| crystal | symmetry | functional | formation energy per atom [eV atom⁻¹] |
|---|---|---|---|
| KBiF6 (potassium hexafluorobismuthate) | Ia-3 | r²SCAN | -2.38 |